formula	symmetry	case	method	paramagnetic DMFT band gap [eV]	m*/m_DFT from DMFT	linear specific-heat coefficient γ (DMFT, per f.u.) [mJ/(mol K²)]	largest dynamically screened local magnetic moment along a single axis in the paramagnetic phase (DMFT) [Bohr magnetons]	max. local √⟨m_z²⟩ (DMFT) [Bohr magnetons]
V4HgO8	I4/m	double counting: following, kelvin: 600	PBEsol+DMFT at 600 K, paramagnetic	0.0	2.4	142.4	0.8	1.65